When Zn3Cd2SSe4 (C2) is calculated with PET-OMAD-S (machine-learned potential), the heat of formation is -0.6 eV atom⁻¹.
When W2TaB4 (Immm) is calculated with r2SCAN meta-GGA, the lattice parameter a is 3.095 Å, the cell parameter along the b axis is 3.206 Å, the cell length c is 13.87 Å, the density ρ is 14.28 g/cm³, the mean NN distance is 2.047 Å and the average distance d_avg from B to the 2 nearest atoms is 1.825 Å.
When Ni5Co (101) (P4/mmm) (9.5 Å slab) is calculated with HSE06 hybrid DFT (remark: doubtful: the cells may be in different spin or electronic states, so their differences needn't come from the stated change), the net magnetization is 1.1 μB/atom.
We ran WC on TlHgCl (100) (P4/nmm) (6.5 Å slab) and found that its CBM depth below vacuum is 3.6 eV.
We ran PET-MAD-S 1.6 (machine-learned potential) on a mercury-on-cadmium substitution in Cd2GeAs4 (Pnma) (site fraction 1/8) and found that its energy of substitution is 0.6 eV.
We ran HSE06 hybrid DFT on Fe substituting for Co (14-fold site) in Co5Al6 (C2/m) (1 in 15) and found that its energy of substitution is 1.0 eV.
When Hg7Cd5S12 (Pm) is calculated with Stillinger-Weber (force field), the Voigt–Reuss–Hill shear modulus is 30.81 GPa, the Hill-averaged Young's modulus is 79.88 GPa, the max. Γ phonon freq. (computed cell) is 366.1 1/cm, the formation energy referenced to the R3m phases of CdS and HgS is 0.032 meV/atom, the polycrystalline Poisson's ratio ν (Hill average) is 0.296 and the longitudinal wave velocity of the polycrystalline aggregate is 4.044 km s⁻¹.
We ran GGA-PBEsol on AuZn5Rh4Y6 (Amm2) (remark: doubtful) and found that its formation energy referenced to the P-62m phases of Y3Rh2Au3 and Y3Rh2Zn3 is -4.280 meV/atom.
We ran HSE06 hybrid DFT on HgAg2Br4 (I-42m) and found that its computed widest band gap in the vicinity of the Fermi level is 2.526 eV and its computed energy gap between occupied and unoccupied states is 2.526 eV.
We ran HSEsol on TaYN2O (110) (Pmc2_1) (6.3 Å slab) (remark: doubtful: it includes the strain energy of another functional's geometry) and found that its γ_surf is 1.5 J/m².
We ran HSE06 hybrid DFT on a neutral Se-on-Si antisite (next to 2 Se and 2 Si) in a sheet of Si2Se (24-atom cell) and found that its thickness excluding van der Waals radii is 7.233 Å, its average outward displacement of the defect's nearest neighbors is 0.236 Å and its max. displacement of host atoms is 0.449 Å.
When a phosphorus-on-oxygen substitution (site 2 of 4) in SnTi3O8 (P2) (site fraction 1/16) is calculated with MACE-MPA-0 (machine-learned potential), the energy of substitution is 6.5 eV.
When Pt4ThLaSi4 (C2/m) is calculated with r2SCAN+SOC, the DOS within ~0.4 eV of E_F is 0.520 states/eV per atom.
We ran GGA-PBEsol on Ga2Ni2Sr (100) (P4/nmm) (4.2 Å slab) (remark: doubtful) and found that its DOS within ~0.2 eV of E_F is 0.469 states/eV per atom.
When a neutral phosphorus-on-indium antisite in Al2In2PAs3 (P-4m2) (cell size N_atoms = 32) is calculated with HSE06 hybrid DFT, the average outward displacement of the defect's nearest neighbors is -0.087 Å and the max. displacement of host atoms is 0.092 Å.
When ZrHfCN (11-20) (P3m1) (6.4 Å slab) is calculated with r2SCAN+SOC, the computed band gap is 0.0 eV.